DFT results

## monoclinic hafnium dioxide in P2₁/c, vanadium on the hafnium site, M_tot = 2 μ_B at q = -1, M_tot = 3 μ_B at q = -2
HISS results
remark: such barriers missed their lab check, and real ones can be far lower
classical barrier for electron capture at charge state -1 (configuration-coordinate diagram): 0.01 eV
activation barrier for capture of an electron at charge -1, Marcus model: 0.02 eV